First-principles data

HSE06+D3(BJ) gives Hf4Ni4BiSb3 in Fmm2 (remark: doubtful: it includes the strain energy of another functional's geometry) an energy of mixing ΔE_mix (reference states: HfNiBi and HfNiSb, both in space group Pmma) of -1.063 meV per atom.